DFT results

rev-vdW-DF2 gives Cu(111) with adsorbed BH₃ a minimum adsorbate–surface B–Cu distance of 2.13 Å and a maximum B-H bond length within the adsorbate of 1.25 Å.